First-principles data

* Cs2AgYCl6 (space group Fm-3m), window: 100 400: vdW-DF-cx strongest Raman line between 100 and 400 cm⁻¹ 295 cm⁻¹, highest vibration at Γ, without the longitudinal shift 295 cm⁻¹